Formula & System & Functional & Mean Born effective charge of Ta [e] & Mean Born effective charge of Zr [e] & Mean Born effective charge of Ca [e] & Mean Born effective charge of O [e] \\
\hline
Ca/Ta co-doped tetragonal ZrO$_{2}$ (P42/nmc) with 3.12% Ca and 6.25% Ta on the cation sites & zero stress, one Zr$_{29}$Ta$_{2}$CaO$_{64}$ special quasirandom structure (SQS) & r²SCAN+rVV10 & 6.19 & 5.46 & 2.52 & -2.71 \\